Computed values

| crystal | case | method | ⁹¹Zr quadrupole coupling constant C$_{Q}$ [MHz] | integrated spin magnetization in the atom's Voronoi volume [electrons] |
|---|---|---|---|---|
| cubic Y$_{2}$O$_{3}$ | defect pair of a Zr substitutional on Y and a Ca substitutional on Y, charge +1, spin 1/2, on the Y site with 6 O at a mean 2.28 Å and the Y site with 6 O at a mean 2.28 Å, about C1 symmetry, nucleus: Zr with 6 O at 2.07 to 2.22 Å, part of the defect, 5.59 Å from the atom with the most spin | DD-PBE0 on HSE06 geometries | 26.3 | 0.000 |